{"compound": "a-InGaZnO4 model prepared by cooling at 270 K/ps", "system": "O atom (bonded to 2 Ga and 1 Zn; 2.50 Å from the defect) at an O vacancy (charge 0; the missing O was bonded to 2 In, 1 Ga and 1 Zn; nearest metals Zn at 1.8 Å, In at 1.9 Å, In at 2.7 Å, Ga at 3.3 Å and Ga at 3.5 Å)", "method": "HSE06 on r2SCAN geometries", "remark": "such values missed their lab check; a learned potential made the glass; includes a lasting rearrangement of the glass", "quadrupole coupling C_Q of ¹⁷O [MHz]": 5.10}